{"formula": "slab model of the tetragonal HfO2 (100) surface (P42/nmc, free-standing, 5 cation layers)", "case": "indices defined for lattice constants 3.6, 3.6, 5.2 Å, nothing adsorbed", "xc": "r²SCAN+rVV10", "remark": "not checked against measurements", "surface stress f along the 5.16 Å cell axis (f > 0 for tension) [N/m]": -0.15, "surface stress component perpendicular to the 5.16 Å axis (positive in tension) [N/m]": 7.50, "magnitude of the surface stress f_xy (x along the 5.16 Å cell edge) [N/m]": 0.02}